First-principles data

r²SCAN+rVV10 run on Mn₄FeGa₃ [P-31m] finished: work of adhesion to Zn(0001) (r2SCAN+rVV10) = 2.24 J/m2
r²SCAN+rVV10 run on Pmmn Ag3Sn(001) on I4/mmm Ca4Sb2O(001) (remark: this method failed a lab check: work of separation) finished: interface separation energy = 1.03 J/m2
r²SCAN+rVV10 run on Fm-3m RbF(100) on Fd-3m Si(110), fit 4 finished: interface separation energy = 0.431 J/m2, smallest cross-interface atomic separation = 1.72 Å, dipole-induced potential shift at the interface = -2.68 eV
r²SCAN+rVV10 with HSE06 band edges run on ML GeSe contacted by W(100) (remark: the sheet didn't stay whole; this method failed a lab check: a barrier's change between two contacts, against spectra) finished: Schottky barrier height for electrons = 0.933 eV, Schottky barrier height for holes = 0.937 eV
DFT (r2SCAN) run on (110)-oriented Zn₂SiO₄ phase II surface finished: valence band maximum below the vacuum level = 7.92 eV
r²SCAN+rVV10 run on Zr₅Sn₃C [P6₃/mcm] finished: work of adhesion W_ad on MgO(001) (r2SCAN+rVV10) = 0.90 J/m2
r²SCAN+rVV10 with HSE06 band edges run on R-3m NaLuS2(10-11) on R-3m NaHF2(11-20), fit 3 finished: VBM of NaLuS₂ relative to NaHF₂ = 4.97 eV, CBM of NaLuS₂ relative to NaHF₂ = -1.20 eV
r²SCAN+rVV10 with HSE06 band edges run on Fm-3m ErSb(100) on P213 RuSi(100) (remark: this method failed a lab check: a barrier's change between two metals on one substrate; 4f levels left out) finished: Schottky barrier height for electrons = 0.434 eV, Schottky barrier height for holes = 0.263 eV
r²SCAN+rVV10 run on tetragonal Nb₂₁S₈(100) grown on tetragonal WSi₂(101) finished: interface separation energy = 3.28 J/m2, smallest cross-interface atomic separation = 2.48 Å, Φ(Nb₂₁S₈) − Φ(WSi₂) = -1.25 eV
r²SCAN+rVV10 with HSE06 band edges run on I4/mmm SnF4(001) on Pbam PbZrO3(001) finished: VBM of SnF₄ relative to PbZrO₃ = -4.52 eV, CBM of SnF₄ relative to PbZrO₃ = -2.51 eV
r²SCAN+rVV10 with HSE06 band edges run on cubic InSb(100) on top of cubic SrTe(100) finished: VBM of InSb relative to SrTe = 1.26 eV, CBM of InSb relative to SrTe = -0.851 eV
r²SCAN+rVV10 run on hexagonal WS₂(0001) grown on cubic C(110) finished: smallest cross-interface atomic separation = 3.28 Å
r²SCAN+rVV10 run on orthorhombic K₂Se₃(110) grown on rhombohedral CuAlO₂(01-12) finished: interface separation energy = 0.437 J/m2, smallest cross-interface atomic separation = 2.55 Å, dipole-induced potential shift at the interface = -0.845 eV
r²SCAN+rVV10 with HSE06 band edges run on R-3m NaN3(11-20) on I-42d CuGaS2(101) finished: VBM of NaN₃ relative to CuGaS₂ = -1.62 eV, CBM of NaN₃ relative to CuGaS₂ = 1.43 eV
r²SCAN+rVV10 run on monoclinic Mg₃P₂O₈(011) grown on monoclinic In₂Ge₂O₇(110) finished: interface separation energy = 0.746 J/m2, smallest cross-interface atomic separation = 1.95 Å, dipole-induced potential shift at the interface = 0.394 eV
r²SCAN+rVV10 run on Fm-3m Cu(100) on Pnma Cs2S(100) finished: smallest cross-interface atomic separation = 3.27 Å, dipole-induced potential shift at the interface = 2.10 eV